Computed values

compound, symmetry, system, functional, remark, result
MgO (magnesia), -, "N substitutional on O, charge +1, spin 1, about D3d symmetry, nucleus: O with 6 Mg at 2.10 to 2.15 Å, 2.92 Å from the atom with the most spin, mean of 6 alike", HSE, -, principal ¹⁷O hyperfine value (smallest in size) 0.83 MHz; principal ¹⁷O hyperfine value (middle in size) 0.86 MHz; principal ¹⁷O hyperfine value (largest in size) -13.9 MHz; core-polarization part of the isotropic ¹⁷O hyperfine coupling 3.90 MHz
interstitial H in amorphous InGaZnO4 (cooled at 3 K/ps), -, 168-atom sample no. 1, HSE06 (relaxed in HSE06), a learned potential made the glass; not checked against measurements; the RPA puts such levels lower in energy, "transition level below conduction band (+1/-1, between each charge's most stable site, counting only the hydride at -1) -0.89 eV; transition level below conduction band (+1/-1, between each charge's most stable site) -0.62 eV"
Mo(110) (clean surface), -, "Cl atom (in ClTi; bonded to Ti, and to Mo of the surface) of the adsorbed product of the step TiCl2* → TiCl* + Cl* (earlier: TiCl4 dissociates at its bond to Cl, then the fragment gives Cl to the face), adsorbed at an areal density of 0.89/nm²", PBEsol ΔSCF on r2SCAN+rVV10 geometries, not checked against measurements; the product may have lower forms, "core-level Cl 2p3/2 binding-energy shift (relative to Cl bonded to Ti in gaseous TiCl4, after adding the adsorbate-free surface's work function) -2.35 eV"
YPd, "Cmcm, orthorhombic", "structure optimized with r2SCAN, axes chosen so that b > c > a", HSE, -, "product ρλ of resistivity and mean free path (constant mean free path, along a) 12.8 ×10⁻¹⁶ Ω m²; product ρλ of resistivity and mean free path (constant mean free path, along b) 23.0 ×10⁻¹⁶ Ω m²; product ρλ of resistivity and mean free path (constant mean free path, along c) 8.65 ×10⁻¹⁶ Ω m²; product ρλ of resistivity and mean free path (constant mean free path, from the conductivity's mean over directions) 12.6 ×10⁻¹⁶ Ω m²"
Si(001)-(2×1) with all other surface sites capped by Cl, -, "reaction SiH2Cl2(g) → SiHCl2* + H* (dissociative adsorption) at the two atoms of one dimer (bare Si and bare Si), slab model with a 2.36 nm² lateral cell", RPBE//r2SCAN+rVV10, r2SCAN+rVV10 missed its lab check on barriers, activation barrier (from the adsorbed state) 0.48 eV; transition-state energy (relative to the separated reactants) 0.54 eV; reverse barrier 1.83 eV; overall barrier (largest rise from any state to a later one) 0.54 eV
non-crystalline Al2O3 with 7.2 surface OH groups per square nanometer, -, "reaction Si2H6 → SiH2(SiH3)* + H*, 10 Pa gas pressure, 1.11 nm² cell", transition-state theory on ωB97M-V//r2SCAN+rVV10, r2SCAN+rVV10 missed its lab check on sticking probabilities; a lower path may exist; includes a surface proton's move; one patch of a glass that a learned potential made; the saddle may be that of another motion; the slab has a lower form; with estimated vibrations, log10 of the rate constant of the reaction from the adsorbed state in s⁻¹ (250 °C) -2.6
monoclinic (P21/c) ZrO2 with Si on 6.25% of the cation sites, -, "clamped to the polar phase's (111) plane at +2% biaxial strain, in its own lowest orientation, one quasi-random Zr30Si2O64 cell", r2SCAN+rVV10, not checked against measurements, "mean static permittivity (at fixed strain) 20.6; static permittivity normal to the film (at fixed strain, with its long axis at about 55° to the film's normal, its twofold axis at about 55° to the film's normal and the normal within its obtuse angle) 21.0; mean optical permittivity 4.92; lowest principal static permittivity (at fixed strain) 17.3; middle principal static permittivity (at fixed strain) 21.8; highest principal static permittivity (at fixed strain) 22.8"
gas-phase dissociative ionization e⁻ + SnF(dmamp) → SnF⁺ + dmamp + 2 e⁻, -, dmamp: 1-dimethylamino-2-methyl-2-propoxo, ωB97M-V//ωB97X-D3(BJ), not checked against measurements, thermochemical threshold energy at 0 K 11.56 eV